Q: What does PBEsol give for a substitutional Co impurity at the Ni site (Co_Ni) in orthorhombic nickel monosilicide (NiSi) [Pmmn, orthorhombic] (substituted fraction x = 1/16)?
A: The energy of substitution is -0.26 eV.

Task: estimate the MACE-MPA-0 (machine-learned potential) result for C substituting for O in α-SnO [P4/nmm] (1 in 16) (remark: doubtful: it includes the strain energy of another functional's geometry).
Answer: energy of substitution 6.44 eV

Q: What does HSE06 give for a substitutional Ba impurity at the Rb site (Ba_Rb) in tetragonal HgNaRb2F6 [I4/m, tetragonal] (substituted fraction x = 1/6)?
A: The energy of substitution is -6.17 eV.

Task: estimate the r2SCAN+D3(BJ) result for a substitutional Sn impurity at the Zr site (Sn_Zr) (site 3 of 3) in monoclinic Zr5ScN6 [C2/m, monoclinic] (substituted fraction x = 1/15).
Answer: energy of substitution 6.27 eV

Task: estimate the HSE06 result for a substitutional Hg impurity at the In site (Hg_In) (next to 4 As) in monoclinic In6As5Sb [C2, monoclinic] (substituted fraction x = 1/24) (remark: doubtful: it includes the strain energy of another functional's geometry).
Answer: energy of substitution 1.54 eV

Q: What does LDA give for a substitutional I impurity at the Te site (I_Te) (site 3 of 4) in monoclinic Zn6MgS3Te4 [Cm, monoclinic] (substituted fraction x = 1/12) (remark: doubtful: it includes the strain energy of another functional's geometry)?
A: The energy of substitution is 0.63 eV.

Task: estimate the SevenNet-0 (machine-learned potential) result for Li substituting for Al (6-fold site) in Cu2Al3 [P-3m1] (1 in 18).
Answer: energy of substitution -0.42 eV

Task: estimate the r2SCAN+rVV10 result for a substitutional Ti impurity at the vanadium site (Ti_V) (next to 3 Ge and 7 Si) in orthorhombic Mo2V2Ge3Si5 [Amm2, orthorhombic] (substituted fraction x = 1/6).
Answer: energy of substitution -0.10 eV

Task: estimate the vdW-DF-cx result for La substituting for Y in CaYIn6 [P4/mmm] (1 in 4) (remark: doubtful: it includes the strain energy of another functional's geometry).
Answer: energy of substitution -0.04 eV

Q: What does r²SCAN give for a substitutional vanadium impurity at the Mo site (site 1 of 4) in tetragonal Mo7Nb [P4/mmm, tetragonal] (substituted fraction x = 1/28)?
A: The energy of substitution is -0.37 eV.

Q: What does HSE06 give for a substitutional Al impurity at the Si site (Al_Si) in A15 W3Si [Pm-3n, cubic] (substituted fraction x = 1/8)?
A: The energy of substitution is -0.18 eV.

Q: What does r²SCAN give for a substitutional Ti impurity (Ti_Sn) in gray tin (elemental tin) (substituted fraction x = 1/32)?
A: The energy of substitution is 1.65 eV.

Task: estimate the MACE-MPA-0 (machine-learned potential) result for a substitutional Br impurity at the B site (Br_B) (3-fold site) in orthorhombic Ta3B4 [Immm, orthorhombic] (substituted fraction x = 1/20).
Answer: energy of substitution 9.12 eV

Task: estimate the r²SCAN result for a substitutional Ir impurity at the Ru site (Ir_Ru) in rhombohedral RuCa3NaO6 [R-3c, rhombohedral] (substituted fraction x = 1/4) (remark: not the ground state; doubtful).
Answer: energy of substitution 1.30 eV

Task: estimate the OFR2 result for a substitutional Sb impurity at the Si site (Sb_Si) in hexagonal Ti2WC2Si [P63/mmc, hexagonal] (substituted fraction x = 1/8) (remark: doubtful: it includes the strain energy of another functional's geometry).
Answer: energy of substitution 0.57 eV

Q: What does r2SCAN+SOC give for a substitutional In impurity at the Sn site (In_Sn) in cubic SnCu4Au [F-43m, cubic] (substituted fraction x = 1/4) (remark: doubtful)?
A: The energy of substitution is -0.44 eV.

Q: What does MACE-MPA-0 (machine-learned potential) give for Zn substituting for Au in hcp Au [P63/mmc] (1 in 36)?
A: The energy of substitution is -0.49 eV.

Q: What does r²SCAN give for Zn substituting for Ag in Ti2Pd3Ag [P4mm] (1 in 4)?
A: The energy of substitution is -0.67 eV.

Q: What does TPSS give for Cd substituting for Al in BaAgAlH6 [F-43m] (1 in 4) (remark: doubtful: it includes the strain energy of another functional's geometry)?
A: The energy of substitution is 1.86 eV.

Q: What does r2SCAN+SOC give for a substitutional Si impurity at the Ge site (Si_Ge) in rhombohedral Ag3Ca4Ge [R-3m, rhombohedral] (substituted fraction x = 1/4)?
A: The energy of substitution is 0.53 eV.

Task: estimate the PBEsol result for a substitutional Ag impurity at the Ti site (Ag_Ti) in orthorhombic calcium titanium trioxide [Pnma, orthorhombic] (substituted fraction x = 1/8).
Answer: energy of substitution 10.86 eV

Q: What does MACE-MPA-0 (machine-learned potential) give for Bi substituting for Pb (next to 3 S and 3 Se) in Pb4S2SeTe [R-3m] (1 in 16)?
A: The energy of substitution is 0.59 eV.

Task: estimate the PBEsol result for Cl substituting for P (next to 3 Ta and 3 W) in TaW2MoP4 [P-6m2] (1 in 16).
Answer: energy of substitution 3.04 eV

Q: What does PET-OMat-S (machine-learned potential) give for a substitutional Sb impurity at the Sn site (Sb_Sn) (site 2 of 3) in monoclinic Sn5Pd2Mg4 [P2/m, monoclinic] (substituted fraction x = 1/15)?
A: The energy of substitution is 0.04 eV.